First-principles data

formula, system, theory, remark, relaxation volume in charge state +2 with the Fermi level at the valence band maximum [Å³], "relaxation volume ΔV_rel of the +2 charge state, Fermi energy at the conduction band edge [Å³]", change in formation energy per unit tensile biaxial strain in the (001) plane for charge state +2 with the Fermi level at the valence band maximum [meV/%], "dE_f/dε for uniaxial stress ∥ [110] (ε > 0 in tension, q = +2, E_F = E_VBM, min. over orientations) [meV/%]", "max ∂E_form/∂ε for [110] uniaxial stress, tension positive, maximum taken over orientations, charge state q = +2, ε_F = VBM [meV/%]"
zinc-blende SiC, "F on the C site (F_{C}), lowest-energy configuration for each charge state", DFT-HSE06, not checked against measurements, 4.9, 4.1, -95, -51, -49